We ran r2SCAN meta-GGA on Sn3Si3Bi (P-3) and found that its net magnetic moment is 0.00 μB per atom.